Q: What does BLYP give for the (110) surface of Co₃Pt₂Al [P4/mmm] (7.6 Å film) (remark: doubtful: it includes the strain energy of another functional's geometry)?
A: The surface energy σ is 1.6 J/m².

Task: estimate the HSE12s result for the (010) surface of CaIrO4 [P21/c] (5.1 Å film).
Answer: CBM depth below vacuum 5.2 eV

Q: What does r²SCAN give for the neutral As vacancy (V_As) in ordered MoP₁.₅As₀.₅ [Cm] (36-atom cell)?
A: The mean radial displacement of the defect's first coordination shell (positive outward) is -0.051 Å and the maximum atomic displacement in the host lattice is 0.326 Å.

Q: What does MS1 give for the (100) surface of FePt₄Pd₄ [I4/mmm] (8.2 Å film)?
A: The theoretical band gap is 0.0 eV.

Q: What does GGA-PBEsol give for TaTi₂Nb₁₂ [I4/m]?
A: The polycrystalline transverse sound velocity is 1.956 km/s and the elastic Debye temperature θD is 254.9 K.

Task: estimate the HSE06+D3(BJ) result for a neutral O interstitial in CdSn3Zn2O6 [Cm] (24-atom cell, from the pure elements) (remark: doubtful: it includes the strain energy of another functional's geometry).
Answer: E_form -0.8 eV

Task: estimate the r²SCAN result for the neutral Al vacancy (V_Al) in YSc₂Al [P4/mmm] (32-atom cell).
Answer: mean radial displacement of the defect's first coordination shell (positive outward) 0.075 Å and maximum atomic displacement in the host lattice 0.150 Å

Task: estimate the SCAN+rVV10 result for the (100) surface of Pb₃SeTe₂ [P4/nmm] (11.3 Å film).
Answer: CBM depth below vacuum 4.1 eV

Task: estimate the GGA-PBEsol result for a (11-20) film of BaRhCu2 (about 8 Å thick (on the ordered crystal's own axes), with Pd for the outermost Cu).
Answer: electronic density of states near the Fermi level (within about 0.2 eV) 0.807 states/eV per atom

Task: estimate the GGA-PBEsol result for the (100) surface of MgBeSn₂As₄ [I4̄] (11.6 Å film).
Answer: CBM depth below vacuum 4.0 eV

Q: What does r²SCAN give for Si on the Ga site (Si_Ga) in YPd₃Ga₄ [P4/mmm] (1 in 16)?
A: The electronic density of states near the Fermi level (within about 0.4 eV) is 0.442 states/eV per atom.

Task: estimate the OFR2 result for Ti₄TaW₁₃ [Cm] (far pair).
Answer: electronic density of states near the Fermi level (within about 0.4 eV) 0.787 states/eV per atom

Task: estimate the AM05 result for the (100) surface of TiNb₇ [I4/mmm] (11.5 Å film).
Answer: electronic density of states near the Fermi level (within about 0.2 eV) 1.533 states/eV per atom

Task: estimate the r²SCAN result for a neutral La vacancy in La2VRh3As4 [P-4m2] (30-atom cell).
Answer: mean radial displacement of the defect's first coordination shell (positive outward) -0.013 Å and maximum atomic displacement in the host lattice 0.112 Å

Task: estimate the r2SCAN+SOC result for the (010) surface of CsCuAs [C2/m] (6.2 Å film) (remark: doubtful: the gap is so narrow that the bands may be crossed or inverted).
Answer: theoretical smallest direct gap 0.214 eV

Q: What does MACE-MPA-0 (machine-learned potential) give for the neutral Sn self-interstitial (Snᵢ) in Pb₅SnS₆ [C2/m] (36-atom cell, from the pure elements)?
A: The E_form is 2.3 eV.

Q: What does r²SCAN give for Cd substituting for Nb in C15 NbCr2 [Fd-3m] (1 in 8)?
A: The lattice parameter along the a axis is 6.911 Å, the average distance from the impurity site to the 16 nearest atoms is 2.887 Å and the volume change per atom is -0.118 %.

Task: estimate the SCAN result for the (001) surface of alpha-cristobalite silica [P4₁2₁2] (12.3 Å film).
Answer: CBM depth below vacuum 4.1 eV
In experiments on SiO2 (amorphous), the electron affinity is 0.9 eV (300 K, approximate).

Task: estimate the SCAN+rVV10 result for Tl on the Sn site (Tl_Sn) in Na₂SnBr₄ [Cmmm] (1 in 4) (remark: doubtful: it includes the strain energy of another functional's geometry).
Answer: substitution energy E_sub 0.5 eV

Task: estimate the rev-vdW-DF2 result for the neutral Au vacancy (V_Au) (site 3 of 3) in Ba₃Au₄ [R3̄] (28-atom cell).
Answer: electronic density of states near the Fermi level (within about 0.4 eV) 0.553 states/eV per atom

Q: What does r²SCAN give for S substituting for O in Ba2NiOsO6 [Fm-3m] (1 in 24)?
A: The substitution energy E_sub is 3.3 eV.

Q: What does BLYP give for the (101̄0) surface of PdAu₃Cu₂In₃ [P6̄2m] (19.8 Å film)?
A: The theoretical band gap is 0.0 eV.

Task: estimate the PBEsol+DMFT result for Ti3Fe8Al [P3m1].
Answer: long-time d-shell moment in the paramagnet (maximum over sites) 0.911 Bohr magnetons and largest instantaneous d-shell magnetic moment 2.000 Bohr magnetons

Task: estimate the LDA result for the (11-20) surface of HgIn4P4S [R3m] (6.2 Å film).
Answer: CBM depth below vacuum 4.5 eV

Q: What does HSE give for the (100) surface of RbAuSeS₂ [C2/c] (12.1 Å film) (remark: doubtful: the cells may differ in a second way, such as a distortion that only some of them made, so their differences needn't come from the stated change)?
A: The surface energy σ is 0.1 J/m².

Task: estimate the r²SCAN result for Be on the Sn site (Be_Sn) in IrSn [P3̄m1] (1 in 18).
Answer: electronic density of states near the Fermi level (within about 0.4 eV) 0.375 states/eV per atom

Q: What does optPBE-vdW give for the (010) surface of Ba2Bi2O2Te3 [C2/m] (6.5 Å film) (remark: doubtful)?
A: The E_vac − EF is 4.2 eV.

Q: What does r2SCAN+rVV10 give for O on the F site (O_F) (site 3 of 3) in Mg₂AgF₅ [Cmcm] (1 in 30) (remark: doubtful: it includes the strain energy of another functional's geometry)?
A: The substitution energy E_sub is 3.1 eV.

Task: estimate the HSE result for Ge on the Bi site (Ge_Bi) in CsLiTlBi [R3m] (1 in 8).
Answer: theoretical largest energy gap near the Fermi level 0.528 eV and theoretical energy gap between occupied and unoccupied states 0.000 eV

Q: What does PBEsol+DMFT give for Ti₂AlN MAX phase?
A: The long-time d-shell moment in the paramagnet (maximum over sites) is 0.098 Bohr magnetons and the largest instantaneous d-shell magnetic moment is 1.553 Bohr magnetons.

Q: What does HISS+SOC give for In6Al2PtO8 [Fm-3m] (remark: doubtful)?
A: The mh* (harmonic average over directions) is 1.556 m₀.

Task: estimate the HSE result for the (100) surface of Au₆Ag₂Zn₃ [C2/m] (9.2 Å film) (remark: doubtful).
Answer: electronic density of states near the Fermi level (within about 0.2 eV) 0.299 states/eV per atom